Computed values

crystal; symmetry; method; cell volume per atom [Å3/atom]
SnSiAs2; I-42d; PET-OMAD-S (machine-learned potential); 24
Co3Ni intermetallic; I4/mmm, no. 139; DFT (PBEsol); 10